{"formula": "Ti₂AgAl₃", "sg": "#38", "case": "neutral Ag-site vacancy, 36-atom cell", "xc": "PBEsol", "average DOS within approximately ±0.4 eV of the Fermi level [states/eV per atom]": 0.688, "spin polarization around the Fermi energy [%]": -1.62, "M_tot per cell [μB]": 2.147, "largest atomic spin magnetic moment [μB]": 0.230}
{"formula": "NbPdSi", "sg": "#62", "xc": "r2SCAN+rVV10", "average DOS within approximately ±0.4 eV of the Fermi level [states/eV per atom]": 0.526}
{"formula": "Zn2Au10Ga9Sb9", "sg": "Cm", "case": "middle pair", "xc": "r2SCAN", "average DOS within approximately ±0.4 eV of the Fermi level [states/eV per atom]": 0.346}
{"formula": "CaYPd₅Ge₂", "sg": "#123", "case": "As substituting for Ge, 1 in 8", "xc": "PBEsol", "average DOS within approximately ±0.4 eV of the Fermi level [states/eV per atom]": 0.457}
{"formula": "La2Sc2Bi2P", "sg": "I4/mmm", "xc": "PBEsol", "average DOS within approximately ±0.4 eV of the Fermi level [states/eV per atom]": 0.887}
{"formula": "LaWO₄", "sg": "#15", "xc": "PBEsol", "average DOS within approximately ±0.4 eV of the Fermi level [states/eV per atom]": 0.441}
{"formula": "Mn₄Co₈Ga₃Al", "sg": "#166", "xc": "r2SCAN", "average DOS within approximately ±0.4 eV of the Fermi level [states/eV per atom]": 0.765, "spin polarization around the Fermi energy [%]": 12.90, "largest atomic spin magnetic moment [μB]": 3.013}
{"formula": "FeAl6", "sg": "Cmcm", "case": "Ni substituting for Fe, 1 in 4", "xc": "r2SCAN+rVV10", "average DOS within approximately ±0.4 eV of the Fermi level [states/eV per atom]": 0.354}
{"formula": "Ag₃Cl₅", "sg": "#12", "xc": "TM", "average DOS within approximately ±0.4 eV of the Fermi level [states/eV per atom]": 0.396}
{"formula": "Sc2PAs", "sg": "P63/mmc", "case": "neutral Sc vacancy, 32-atom cell", "xc": "BEEF-vdW", "average DOS within approximately ±0.4 eV of the Fermi level [states/eV per atom]": 0.306}
{"formula": "Ru₄Cu₃Al₇", "sg": "#123", "case": "Ga substituting for Al (site 3 of 4), 14.3% Ga", "xc": "LDA", "average DOS within approximately ±0.4 eV of the Fermi level [states/eV per atom]": 0.362}
{"formula": "In₂Al₂N₃P", "sg": "#6", "case": "neutral N-site vacancy (site 1 of 3), 32-atom cell", "xc": "vdW-DF", "average DOS within approximately ±0.4 eV of the Fermi level [states/eV per atom]": 0.133}